DFT results

We ran LAK on TaPd2 [Immm] (r2SCAN structure, axes a < b < c) and found that its vF (Fermi-surface average) is 6.06 ×10⁵ m/s.

When the decomposition of surface-bound NH3 to surface-bound NH2 and H on Mo(110) with 8.9 coadsorbed Cl atoms per nm² (surface cell area 1.12 nm²) is calculated with harmonic transition-state theory on rev-vdW-DF2 (remark: this method missed its lab check on clean surfaces' barriers; the layer rearranges into a higher form than its reference, and a lower one may exist; the barrier may be too high, as the path starts above the reactants' lowest state), the log₁₀ of the forward rate constant kf (s⁻¹) at 200 °C is 1.4, the log₁₀ of the forward rate constant kf (s⁻¹) at 300 °C is 3.3, the log₁₀ of the forward rate constant kf (s⁻¹) at 400 °C is 4.7 and the common logarithm of the rate constant of the back reaction in s⁻¹ per site, at 300 °C and unit coverages is 3.2.

We ran LAK on r2SCAN geometries on an O atom (bonded to 2 In, 1 Ga and 1 Zn; 2.95 Å from the defect) at an O vacancy holding one H (charge +1; as H on metal; the missing O was bonded to 2 In and 1 Ga; nearest metals Ga at 1.8 Å, In at 2.3 Å, In at 2.4 Å, Ga at 3.3 Å and Zn at 3.4 Å) in low-density a-InGaZnO4 model with ρ = 4.75 g·cm⁻³ (remark: such values missed their lab check; a learned potential made the glass; the sign means little, as η is near 1) and found that its nuclear quadrupole coupling constant C_Q of ¹⁷O is 2.34 MHz.

We ran rev-vdW-DF2//r2SCAN+rVV10 on the etch step (*O)SiF3 + NH3(g) → *OH + SiF3(NH2)(g) (NH3 breaking the last Si-O back bond; once the site has reacted with 2 HF) on amorphous SiO2 surface with a coverage of 4.1 OH/nm² (initial d(Si-F) = 1.56, 1.57, 1.57 Å and d(Si-O) = 1.60 Å at the reacting Si, 1.60 Å bond broken, cell area 1.45 nm²) (remark: r2SCAN+rVV10 missed its lab check on barriers; a higher saddle may lie on the way; one patch of a glass that a learned potential made; one site of one small amorphous model; the surface is metastable, as it has a lower form) and found that its E_act (adsorbed reactants → TS) is 1.57 eV, its transition-state energy relative to the separated reactants is 0.65 eV and its Ea,rev (from adsorbed products) is 0.69 eV.

When the reaction O-H* + Hf(MeCp)2Me(OMe) → O-Hf(MeCp)2(OMe)* + CH4 (first ligand exchange) on hydroxylated monoclinic HfO2(-111) with 2.3 terminal and 2.3 bridging OH/nm² (1.31 nm² surface cell) is calculated with transition-state theory on ωB97M-V//r2SCAN+rVV10 (remark: r2SCAN+rVV10 missed its lab check on barriers; a higher saddle may lie on the way; other bonds change too), the log10 k (s⁻¹) for barrier crossing from the adsorbed state, 100 °C is 5.1, the log10 k (s⁻¹) for barrier crossing from the adsorbed state, 200 °C is 6.9, the log10 k (s⁻¹) for barrier crossing from the adsorbed state, 300 °C is 8.0 and the log10 k (s⁻¹) for barrier crossing from the adsorbed state, 400 °C is 8.8.

We ran ωB97M-V//r2SCAN+rVV10 on the reaction [C2H2N3]* + Ru(EtCp)2 → EtCp* + [C2H2N3]Ru(EtCp) (Ru(EtCp)2 = bis(ethylcyclopentadienyl)ruthenium) at a full inhibitor layer of 1,2,4-triazole (bound by triazole + NH2* → C2H2N3* + NH3; 3.4 per nm²), less one molecule per cell, on non-crystalline Si3N4 with 4.3 surface NH2 and 4.3 surface NH per square nanometer (1.16 nm² supercell) (remark: not checked against measurements; from a constrained structure, not a true saddle; its edge-sharing tetrahedra may be unusually reactive; one patch of a glass that a learned potential made; the slab has a lower form) and found that its transition-state energy relative to the separated reactants is 4.71 eV and its surface reaction barrier starting from the adsorbed state is 6.03 eV.

When W in place of one Si atom 3.0 Å below the Co/Si-terminated CoSi(100) surface is calculated with RPBE on rescaled rev-vdW-DF2 geometries (remark: the same calculation in rev-vdW-DF2 missed its lab check on pure metals), the segregation energy relative to the equivalent site 4.4 Å below the surface (negative if this site is favored) is -0.05 eV.

When substitutional Mn on the Al site (MnAl) in sapphire (Al2O3) (energetically preferred configuration in each charge state) is calculated with HSE06 (remark: the supercell may bias an open shell's anisotropy; not checked against measurements), the minimum principal component of the elastic dipole tensor for q = 0 (positive = expansive) is 2.5 eV, the second-largest principal component of the elastic dipole tensor for charge state 0 (positive if the defect expands the lattice) is 7.9 eV and the maximum eigenvalue of the elastic dipole tensor Pij for q = 0 (positive = expansive) is 9.0 eV.

When the thermal ALD process for NbSi2 with Nb(CH3)3Cl2 as the first precursor and SiH3N(CH3)2 as the second reactant on Si-terminated NbSi2(10-12) (doses: 10 Pa for 2 s then 100 Pa for 10 s, with 5 s purges) is calculated with a mean-field microkinetic model on optB88-vdW//rev-vdW-DF2 (worse than guessing on published processes) (remark: this model missed its lab check; the model has no sink for the precursor's carbon, so any that stays limits growth; some by-products' volatility is assumed; saturation is unsure, as dense layers rebuild the surface; no growth of NbSi2, with solid C favoured; that may be false, as this functional puts deposition too far uphill; not yet steady), the net per-cycle Nb growth at 100 °C is 0.00 atoms/nm², the net per-cycle Si growth at 100 °C is 0.0078 atoms/nm², the net per-cycle Nb growth at 400 °C is 0.00 atoms/nm² and the net per-cycle Si growth at 400 °C is 0.00 atoms/nm².

When the reaction N-H* + N-GaMe2* → (N)2GaMe* + CH4 (later ligand exchange; following N-H* + GaMe3 → N-GaMe2* + CH4; the grafted Ga is bonded to one N and one NH2 of the surface) on GaN(10-10) with NH2 on every surface Ga and H on every surface N, one per atom (0.99 nm² surface cell) is calculated with ωB97M-V//r2SCAN+rVV10 (remark: r2SCAN+rVV10 missed its lab check on barriers; a lower path may exist; other bonds change too), the Ea,rev (from adsorbed products) is 1.35 eV.

We ran binary-encounter-Bethe (BEB) theory on Hartree-Fock orbitals with an ωB97M-V threshold on gaseous GaH(NH2) (name: amidohydridogallium) (remark: not checked against measurements) and found that its electron-impact ionisation rate coefficient for Maxwellian electrons at kT = 2 eV is 3.8e-16 m³/s, its electron-impact ionisation rate coefficient for Maxwellian electrons at kT = 3 eV is 2.3e-15 m³/s, its electron-impact ionisation rate coefficient for Maxwellian electrons at kT = 5 eV is 1.1e-14 m³/s and its electron-impact ionisation rate coefficient for Maxwellian electrons at kT = 10 eV is 5e-14 m³/s.

When the etch step (*Si)SiH2(OH) + HF(g) → *SiH + SiH2F(OH)(g) (HF breaking the last Si-Si back bond) on Si(111), with one H on each top Si atom (1.15 nm² cell) is calculated with ωB97M-V//r2SCAN+rVV10 with a CCSD(T) cluster correction (remark: r2SCAN+rVV10 missed its lab check on barriers), the E(TS) − E(adsorbed state) is 1.82 eV, the transition-state energy relative to the separated reactants is 1.43 eV and the reverse activation barrier relative to the adsorbed products is 2.92 eV.

We ran r²SCAN on an O atom (bonded to 2 In and 2 Ga; to 2 In and 1 Ga without the defect; 3.05 Å from the defect) at an O vacancy holding two H (charge +2; as one H on metal and a hydroxyl; the missing O was bonded to 2 In, 1 Ga and 1 Zn; nearest metals Zn at 2.0 Å, Ga at 2.1 Å, In at 2.5 Å, In at 2.9 Å and Ga at 3.2 Å) in amorphous 1:2:1 indium-gallium-zinc oxide (remark: not checked against measurements; a learned potential made the glass; without the cell's charged background, about 0.2 eV higher per unit of positive charge; with the core hole its sign may differ) and found that its ΔEB(O 1s, initial state) with respect to the pristine-film O average is 0.12 eV and its initial-state ΔBE(O 1s) vs. the same atom without the defect is 0.51 eV.

We ran transition-state theory on rev-vdW-DF2//r2SCAN+rVV10 (no better than guessing on published processes) on the initial uptake of bis(ethylcyclopentadienyl)ruthenium after the inhibitor methanesulfonic acid (100 Pa; a layer with a one-molecule gap in each cell wherever it stays, which leaves SiOCH with none) on bare Cu(111) vs. methylated amorphous SiO2 standing in for SiOCH, σ(Si-CH3) = 2.8 nm⁻², σ(OH) = 1.4 nm⁻² (precursor pressure of 10 Pa) (remark: this method missed its lab check on sticking probabilities; first steps on ideal surfaces, not a film's selectivity; one patch of a glass that a learned potential made; the slab may have a lower form; this approach missed its lab check on selectivity; uptake on Cu(111) is rough; uptake on SiOCH may be too high) and found that its log10(R_Cu(111)/R_SiOCH) for uptake at 250 °C is 3.0.

We ran ωB97M-V//r2SCAN+rVV10 on a full inhibitor layer of bis(dimethylamino)dimethylsilane (bound by SiMe2(NMe2)2 + H* → SiC4H12N* + C2H7N) on OH-terminated amorphous Ta2O5 (4.7 OH nm⁻²) (1.27 nm² supercell, coverage of 3.1 molecules/nm²) (remark: r2SCAN+rVV10 missed its lab check on layers' densities and losses; one patch of a glass that a learned potential made; the slab has a lower form) and found that its average reaction energy per molecule is -1.32 eV and its re-adsorption reaction energy of the least strongly bound molecule is -1.07 eV.

We ran ωB97X-D3(BJ) on gaseous AlMe2(CH2tBu)⁺ (doublet, cation of: dimethyl(neopentyl)aluminium) and found that its distance from the Al centre to the nearest ligand C atom is 1.921 Å, its longest center-to-ligand Al–C distance is 2.213 Å, its smallest C–Al–C bond angle is 108 degrees and its widest C–Al–C angle is 139 degrees.

We ran ωB97M-V//ωB97X-D3(BJ) on CF3⁺ formation from an isolated C2F6 molecule (e⁻ + C2F6 → CF3 + CF3⁺ + 2e⁻) (parent molecule: hexafluoroethane) and found that its reaction threshold energy from thermochemistry at 0 K is 13.13 eV.

We ran ωB97M-V/SMD//B3LYP-D4 on the aqueous cleavage of the Si-O bond of Si(OSi(OH)3)2F-OSi(OH)3 (a cluster model of SiO2) by F⁻ (associative pathway, 3 additional explicit waters, etchant concentration 1 mol/L) (remark: this method missed its lab check) and found that its Gibbs free energy barrier at 25 °C (largest rise from the reactants or any preceding minimum) is 68.1 kJ mol⁻¹, its base-10 logarithm of the per-bond Eyring rate in s⁻¹ at 25 °C and an etchant concentration of 1 mol L⁻¹ is 0.9 and its decimal logarithm of the second-order Eyring rate coefficient per bond in dm³ mol⁻¹ s⁻¹ at 25 °C and infinite dilution is 3.4.

We ran transition-state theory on optB88-vdW//r2SCAN+rVV10 on the reaction Hf(NO3)4 → HfN4O12* (with its ring open) at a full inhibitor layer of acetic acid (bound by AcOH → C2H3O2* + ½ H2; 7.6 per nm²) on Ru(0001) (clean surface) (10 Pa gas pressure, 1.57 nm² cell) (remark: not checked against measurements; a product has no bond to the surface, and might desorb; an inhibitor lifts off the surface, over an unknown barrier; includes a rearrangement of the surface; the adsorbed precursor is ionized, so this holds only at about one per cell; the inhibitors move aside, over an unknown barrier; with estimated vibrations) and found that its log10 of net reaction events per site per second at 150 °C, disregarding competing reactions is 4.0, its log10 of net reaction events per site per second at 250 °C, disregarding competing reactions is 3.4 and its log10 of net reaction events per site per second at 350 °C, disregarding competing reactions is 2.6.

When a Zn atom (neighbours O at 2.00, 2.01, 2.01 and 2.02 Å; nearest metal Zn at 3.09 Å; 4.97 Å from the defect) at an O vacancy (charge +1; the missing O was bonded to 1 Ga and 3 Zn; nearest metals Ga at 1.7 Å, Zn at 1.8 Å, Zn at 2.6 Å, Zn at 2.6 Å and Zn at 3.5 Å) in amorphous GaZnO_x (Ga/Zn = 1/2) is calculated with HSE06 on r2SCAN geometries (remark: not checked against measurements; a learned potential made the glass; the isotropic part lacks core polarization; this form is never the stable one in HSE06), the contact hyperfine coupling to the Zn-67 nucleus is 11.0 MHz, the ⁶⁷Zn hyperfine principal value (smallest in magnitude) is 10.3 MHz, the ⁶⁷Zn hyperfine coupling Ayy (intermediate-magnitude principal value) is 10.4 MHz and the ⁶⁷Zn hyperfine tensor eigenvalue of greatest magnitude is 12.3 MHz.

We ran HSE06 on r2SCAN+rVV10 geometries on polar orthorhombic (Pca21) ZrO2 with Sc on 6.25% of the cation sites and compensating vacancies on 1.56% of the O sites ((111) film at -3% biaxial strain, one quasi-random Zr30Sc2O63 cell, uniform polarization reversal with the polar and spacer layers swapping roles) and found that its calculated electronic band gap (at the transition state) is 5.14 eV.

When an O atom (bonded to 2 In and 1 Ga; 3.61 Å from the defect) at interstitial H (charge +1; as a hydroxyl; nearest metals In at 2.6 Å, In at 2.8 Å, Ga at 2.8 Å, In at 2.9 Å and Ga at 3.1 Å) in amorphous 2:1:1 indium-gallium-zinc oxide is calculated with HSE06 on r2SCAN geometries (remark: such values missed their lab check; a learned potential made the glass), the nuclear quadrupole coupling constant C_Q of ¹⁷O is 4.78 MHz.

We ran optB88-vdW//rev-vdW-DF2 on the reaction Ni(dmap)2* → Ni(CH3N(CH3)CHCH(CH3)O)(dmap)* + H* on Ni/Si-terminated NiSi(111) (dmap: 1-dimethylamino-2-propoxide) (remark: this method puts whole depositions too far uphill) and found that its ΔEr (each adsorbed species calculated separately) is -1.74 eV.

We ran ωB97M-V//ωB97X-D3(BJ) on the reaction YHCl2(g) + e⁻ → YCl2⁺(g) + H(g) + 2e⁻ (remark: not checked against measurements) and found that its reaction threshold energy from thermochemistry at 0 K is 9.64 eV.